DFT results

* MnNb7 in I4/mmm, No. 139: r2SCAN cell volume per atom 17.0 Å³ per atom
* Zr6IrSb2 in P-62m, +2.4% biaxial strain in the (0001) plane: r2SCAN cell volume per atom 22.5 Å³ per atom
* As2Ru2Sc in I4/mmm, No. 139: r2SCAN cell volume per atom 16.7 Å³ per atom
* Cd4ZnO5 in R3m, at 2 GPa: MACE-MPA-0 (machine-learned potential) cell volume per atom 15.7 Å³ per atom